Simulation summary

GeSiP2 in Cm was studied in PBE+D3(BJ), where its calculated band gap E_g equals 0.35 eV.
Within PBE+D3(BJ), a sheet of NbMoSe4 in Cm (1 layer) is found to have a cleavage energy E_cl of 0.64 J/m².
Within GW (G0W0@PBE), KNaSbNbO₆ in F4̄3m, No. 216 is found to have a calculated band gap E_g of 3.81 eV.
Within LDA, substitutional magnesium on the copper site (Mg_Cu) in CuGaS₂ in Cm, No. 8 (25% Mg-doped, under -1% (101̄0) epitaxial strain) is found to have a near-Fermi-level density of states (DOS, window half-width ≈ 0.4 eV) of 0.189 states/eV per atom.